Simulation summary

compound	system	functional	remark	result
OH-terminated α-cristobalite SiO2(101) with 4.9 OH nm⁻² as single silanols	reaction O-SiH2(NEt2)* + H → O-SiH2(NEtCHMe)* + H2 (hydrogen abstraction by a radical; following O-H* + SiH2(NEt2)2 → O-SiH2(NEt2)* + HNEt2; the grafted Si is bonded to one O of the surface), 1.63 nm² cell	r²SCAN+rVV10	not checked against measurements; no other adsorption site was searched	ΔE_ads of the pre-reaction complex (negative when bound) -0.07 eV
O-site F dopant in a-InGaZnO4 (270 K/ps quench)	charge -1, as a fluoride ion, with two electrons trapped near it, with F bonded to Zn at 2.00 Å, Zn at 2.17 Å	DFT (r2SCAN)	a learned potential made the glass	maximum harmonic wavenumber ν̃_max of the defect atoms, host held fixed 310 cm^-1; QTAIM charge of that F atom -0.82 e